Computed values

interstitial H in amorphous Ga-Zn oxide (Ga:Zn = 1:1), mean over samples
functional: r2SCAN + transition-state theory
remark: a learned potential made the glass; the activation energy is too high, to judge by measurements
activation energy for defect diffusion (charge +1, 100–400 °C): 1.12 eV

O vacancy in a-InGaZnO4 (quench rate 3 K/ps), 168-atom sample no. 2
functional: HISS + transition-state theory with r2SCAN prefactors
remark: a learned potential made the glass; not checked against measurements; corrected for the glass's own relaxation
activation energy for defect diffusion (charge +2, 100–400 °C): 1.87 eV
log10 D_0 (cm²/s), q = +2, 100–400 °C: 1.0

interstitial H in amorphous In-Zn oxide (In:Zn = 2:1), 168-atom sample no. 8
functional: HSE06 + transition-state theory with r2SCAN prefactors
remark: a learned potential made the glass; the activation energy is too high, to judge by measurements; corrected for the glass's own relaxation
activation energy for defect diffusion (charge +1, 100–400 °C): 1.26 eV
log10 D_0 (cm²/s), q = +1, 100–400 °C: -0.8

H interstitial in amorphous In-Ga-O (In:Ga = 1:5), 180-atom sample no. 1
functional: r2SCAN + transition-state theory
remark: a learned potential made the glass; the activation energy is too high, to judge by measurements
activation energy for defect diffusion (charge +1, 100–400 °C): 1.40 eV
log10 D_0 (cm²/s), q = +1, 100–400 °C: -1.4